vdW-DF2 predicts that HfCp(NMe2)3 adsorbed on bare NiSi(010), in the setting Pnma, whose b is the shortest axis (0.44 intact molecules per nm²) (remark: the thin slab distorts; the surface is metastable, as it has a lower form) has a shortest bond length between an N atom of the adsorbate and an Si atom of the surface of 2.05 Å. rev-vdW-DF2 predicts that SiClN(C(CH3)(NCH3))(CH3) adsorbed on Si-terminated MnP-type RhSi(011) (axes b < a < c) has a closest N(ads)–Si(surf) contact of 1.87 Å, a closest Si(ads)–Rh(surf) contact of 2.30 Å, a length of the longest C-N bond within the adsorbed species of 1.47 Å, an adsorbate C–C bond length of 1.50 Å, a nitrogen–silicon bond length in the adsorbate of 1.83 Å and a silicon–chlorine bond length in the adsorbate of 2.12 Å. rev-vdW-DF2 gives SiH3N(CH3)2* on Si-terminated CoSi2(111) a closest N(ads)–Si(surf) contact of 2.06 Å, a carbon–nitrogen bond length in the adsorbate of 1.49 Å, a nitrogen–silicon bond length in the adsorbate of 1.83 Å and a length of the longest Si-H bond within the adsorbed species of 1.50 Å. rev-vdW-DF2 gives the HN(CH3)2/MoSi2(112) adsorption system (tetragonal phase, Si-terminated, 14.5 Si/nm² preadsorbed) (lateral cell area: 1.24 nm²) (remark: the surface itself rearranges; the layer rearranges into a higher form than its reference, and a lower one may exist; the layer is metastable) a closest N(ads)–Si(surf) contact of 1.99 Å and a carbon–nitrogen bond length in the adsorbate of 1.49 Å. r2SCAN+rVV10 gives N adsorbed on Si(111):Cl, one Cl per top Si atom (surface coverage 0.87 /nm²) (remark: a bond of the surface opens) a shortest bond length between an N atom of the adsorbate and an Si atom of the surface of 1.71 Å. rev-vdW-DF2 gives SiH3N(CH3)2 adsorbed on the Co/Si termination of CoSi(100) (remark: some starts fell apart, so it may be short-lived) a closest N(ads)–Si(surf) contact of 1.98 Å, a closest Si(ads)–Co(surf) contact of 2.22 Å, a shortest bond from adsorbate Si to surface Si of 2.74 Å, a closest H(ads)–Co(surf) contact of 1.52 Å, a carbon–nitrogen bond length in the adsorbate of 1.48 Å and a nitrogen–silicon bond length in the adsorbate of 1.89 Å.